Calculated properties

Crystal & Space group & Case & Functional & Remark & Result \\
\hline
wurtzite AlN & P63mc & Si on Al's site, charge +1, no free-carrier scattering, 1e20 defects/cm³ & PBEsol (partly with r2SCAN force constants) + T-matrix and Boltzmann transport & the same calculation in r2SCAN missed its lab check on dopants that give free carriers; the defect's scattering is probably a little low & average defect scattering rate of 2 THz phonons from the force-constant difference alone 0.029 ns⁻¹; average defect scattering rate of 3 THz phonons from the force-constant difference alone 0.18 ns⁻¹; average defect scattering rate of 4 THz phonons from the force-constant difference alone 0.66 ns⁻¹; average defect scattering rate of 6 THz phonons from the force-constant difference alone 5.2 ns⁻¹; average defect scattering rate of 8 THz phonons from the force-constant difference alone 25 ns⁻¹; average defect scattering rate of 12 THz phonons from the force-constant difference alone 20 ns⁻¹ \\
diamond cubic Si & Fd3̄m, #227 & substitutional S (S_{Si}), 1×10²⁰ cm⁻³ of defects in the +2 charge state, neglecting phonon-carrier scattering & PBEsol (partly with r2SCAN force constants) + T-matrix and Boltzmann transport & the same calculation in r2SCAN missed its lab check on dopants that give free carriers; from a small supercell, whose images affect the defect strongly & average defect scattering rate of 1 THz phonons from the force-constant difference alone 0.033 ns⁻¹; average defect scattering rate of 1.5 THz phonons from the force-constant difference alone 0.18 ns⁻¹; average defect scattering rate of 2 THz phonons from the force-constant difference alone 0.63 ns⁻¹; average defect scattering rate of 3 THz phonons from the force-constant difference alone 9.2 ns⁻¹; average defect scattering rate of 4 THz phonons from the force-constant difference alone 50 ns⁻¹; average defect scattering rate of 6 THz phonons from the force-constant difference alone 25 ns⁻¹ \\
C & Fd3̄m, #227 & Mg interstitial (Mgᵢ), neutral, defect concentration 1 × 10²⁰ cm⁻³ & r2SCAN + T-matrix and Boltzmann transport & this method missed its lab check & average defect scattering rate of 4 THz phonons from the force-constant difference alone 1.7 ns⁻¹; average defect scattering rate of 6 THz phonons from the force-constant difference alone 11 ns⁻¹; average defect scattering rate of 8 THz phonons from the force-constant difference alone 53 ns⁻¹; average defect scattering rate of 12 THz phonons from the force-constant difference alone 270 ns⁻¹; average defect scattering rate of 16 THz phonons from the force-constant difference alone 270 ns⁻¹; average defect scattering rate of 24 THz phonons from the force-constant difference alone 210 ns⁻¹ \\
cubic GaSb & - & H substituting for Sb (H_{Sb}), charge state -2, off-site H (interstitial–vacancy-like), free-carrier scattering neglected, defect concentration 1×10²⁰ cm⁻³ & r2SCAN + T-matrix and Boltzmann transport & this method missed its lab check on dopants that give free carriers; the defect's scattering is probably a little low; rough, as an atom is too loosely held to be harmonic & average defect scattering rate of 0.5 THz phonons from the force-constant difference alone 1.1 ns⁻¹; average defect scattering rate of 1 THz phonons from the force-constant difference alone 190 ns⁻¹; average defect scattering rate of 1.5 THz phonons from the force-constant difference alone 110 ns⁻¹; average defect scattering rate of 2 THz phonons from the force-constant difference alone 100 ns⁻¹; average defect scattering rate of 3 THz phonons from the force-constant difference alone 130 ns⁻¹ \\